First-principles data

| Compound | Space group | Functional | Result |
|---|---|---|---|
| rock-salt HfC | Fm3̄m, #225 | r2SCAN+rVV10 | magnetization M 0.0 μB per atom |
| BaIrZn2 | Cmcm | r²SCAN | compression modulus 54 GPa |
| Sr₃MgCd₃ | C2/m, #12 | r2SCAN+rVV10 | mass per unit volume 4.48 g cm⁻³; energy relative to competing phases 26 meV/atom; E_coh 1.93 eV/atom; DOS at the Fermi level 0.81 per eV per atom |
| Fe₂₁O₂₃ | P1, #1 | r2SCAN+U | computed band gap Eg 1.2 eV |